{"formula": "NbTa2C3", "sg": "No. 155", "xc": "GGA-PBE", "remark": "doubtful: it includes the strain energy of another functional's geometry", "energy of mixing from NbC and TaC in the P-6m2 structure [meV/atom]": -0.867}